Simulation summary

compound  system  functional  remark  transition-state energy (relative to the separated reactants) [eV]  activation barrier (from the adsorbed state) [eV]  shift of the transition-state energy by the inhibitor (inhibited less uninhibited surface, each at its best site) [eV]  reaction energy (from the separated reactants to the adsorbed products) [eV]  reaction energy (from the separated reactants to the separated products) [eV]
amorphous HfO2 surface bearing 6.7 OH groups per nm²  reaction O-H* + ZrCl4 → O-ZrCl3* + HCl at a full inhibitor layer of (dimethylamino)trimethylsilane (bound by SiMe3(NMe2) + H* → SiC3H9* + C2H7N; 2.5 per nm²), less one molecule per cell,, simulation cell cross-section 1.19 nm²  optB88-vdW//r2SCAN+rVV10  not checked against measurements; one patch of a glass that a learned potential made  -1.31  0.79  0.16  -1.68  -1.37